Simulation summary

Within vdW-DF-C09, the (100) surface of TiWO5 [Pmn21] (3.8 Å film) (remark: doubtful: it includes the strain energy of another functional's geometry) is found to have a specific surface energy of 0.72 J m-2.
The (11-20) face of PdTe2 (palladium ditelluride) [P-3m1] (film thickness 4.0 Å) was studied in r²SCAN (remark: doubtful: it includes the strain energy of another functional's geometry), where its specific surface energy equals 0.49 J m-2.
a (11-20)-oriented BaNa2S2 surface [P-3m1] (film thickness 9.1 Å) was studied in MACE-MPA-0 (machine-learned potential), where its specific surface energy equals 0.50 J m-2.
Within PET-MAD-S 1.6 (machine-learned potential), a (010)-oriented NiRb2Te2 surface [Immm] (film thickness 8.2 Å) is found to have a specific surface energy of 0.40 J m-2.
a (110)-oriented AsNiSi surface [F-43m] (film thickness 3.9 Å) was studied in r²SCAN (remark: doubtful: it includes the strain energy of another functional's geometry), where its specific surface energy equals 0.72 J m-2.
a (100)-oriented ordered Ga0.8Al0.2As surface [I-4] (film thickness 18.0 Å) was studied in GGA-PBEsol, where its specific surface energy equals 0.99 J m-2.
Within r²SCAN, a (010)-oriented GaInS2Te surface [Imm2] (film thickness 15.0 Å) is found to have a specific surface energy of 0.45 J m-2.
Within PET-OMAD-S (machine-learned potential), the (11-20) face of BiSb (bismuth antimonide) [R3m] (film thickness 11.2 Å) is found to have a specific surface energy of 0.56 J m-2.
Within PET-OMat-S (machine-learned potential), a (11-20)-oriented AuInTe2 surface [R3m] (film thickness 4.5 Å) is found to have a specific surface energy of 0.09 J m-2.
Within GGA-PBEsol, a (110)-oriented CoSiV surface [F-43m] (film thickness 7.6 Å) is found to have a specific surface energy of 2.98 J m-2.
The (10-10) surface of CoAl [R-3m] (6.3 Å film) was studied in SevenNet-0 (machine-learned potential), where its specific surface energy equals 1.70 J m-2.
Within LDA, a (100)-oriented α-cristobalite-like carbon dioxide surface (film thickness 6.1 Å) (remark: doubtful: it includes the strain energy of another functional's geometry) is found to have a specific surface energy of 0.09 J m-2.
Within GGA-PBEsol, a (11-20)-oriented ordered Ga0.8Al0.2Sb surface [R3m] (film thickness 6.5 Å) is found to have a specific surface energy of 0.58 J m-2.
Within GGA-PBEsol, a (11-20)-oriented IrRu surface [R-3m] (film thickness 8.1 Å) is found to have a specific surface energy of 3.40 J m-2.
a (100)-oriented rock salt germanium telluride surface [Fm-3m] (film thickness 18.0 Å) was studied in GGA-PBE (remark: doubtful: it includes the strain energy of another functional's geometry), where its specific surface energy equals 0.11 J m-2.
The (100) surface of YZnAsO [P4/nmm] (7.9 Å film) was studied in LDA (remark: doubtful: it includes the strain energy of another functional's geometry), where its specific surface energy equals 1.10 J m-2.
Within SevenNet-l3i5 (machine-learned potential), the (10-10) surface of 1T-NiTe2 [P-3m1] (10.0 Å film) is found to have a specific surface energy of 0.33 J m-2.
Within GGA-PBE, the (100) face of nisbite (nickel diantimonide) (film thickness 13.1 Å) is found to have a specific surface energy of 0.98 J m-2.
Within LDA, a (110)-oriented ordered Sc0.5In0.5N surface [P4/mmm] (film thickness 6.8 Å) (remark: doubtful: it includes the strain energy of another functional's geometry) is found to have a specific surface energy of 1.22 J m-2.
The (110) surface of NbWC2 [P4/mmm] (6.6 Å film) was studied in PET-MAD-S 1.6 (machine-learned potential), where its specific surface energy equals 1.01 J m-2.
Within MACE-MPA-0+D3(BJ) (machine-learned potential), the (100) face of ZrGeO4 (zirconium germanate) [I-4m2] (film thickness 7.6 Å) is found to have a specific surface energy of 0.93 J m-2.
a (11-20)-oriented Co2NiSi6 surface [P-3m1] (film thickness 3.8 Å) was studied in LDA, where its specific surface energy equals 1.88 J m-2.
a (010)-oriented Ge2PbSi surface [Cm] (film thickness 8.4 Å) was studied in LDA (remark: doubtful: it includes the strain energy of another functional's geometry), where its specific surface energy equals 0.93 J m-2.
a (110)-oriented CaF2-type nickel disilicide surface (film thickness 11.5 Å) was studied in GGA-PBEsol, where its specific surface energy equals 1.32 J m-2.